DFT results

Compound	Case	Functional	d_min(W-Si) at the W solute [angstrom]	d_min(W-Co) at the W solute [angstrom]	Bader partial charge of the W impurity atom [e]	Local magnetic moment of the W solute from Hirshfeld analysis [Bohr magnetons]	Voronoi cell volume of the W solute [Å³]
W_Si substitution at the CSL Σ5 (310)[001] symmetric tilt boundary in CaF2-structured CoSi2	most stable site, one solute atom per 0.89 nm²	r²SCAN	2.44	2.56	0.50	0.00	14.1